Simulation summary

According to r2SCAN+rVV10, a parallel bilayer of GaSe-type AlS sliding from AbbA BccB to AbbA CaaC stacking (stacking listed bottom to top, anions in uppercase) (remark: not checked against measurements) has a FK-model line energy of a shear stacking boundary of 0.657 eV/nm, a tensile domain wall energy γDW from the Frenkel-Kontorova model of 1.074 eV/nm and a tensile domain wall width (Frenkel-Kontorova model) of 7.77 nm.